crystal	case	theory	remark	mixing enthalpy ΔH_mix with respect to SnSSe and SnSTe in the same 2D structure [meV per atom]
Sn4S4TeSe3	sheet	LDA	doubtful: it includes the strain energy of another functional's geometry	2.679